DFT results

When Mo3NTl [Pm-3m] is calculated with PET-OMat-S (machine-learned potential) (remark: without LO-TO splitting), the ω$_{max}$(Γ) is 503 1/cm.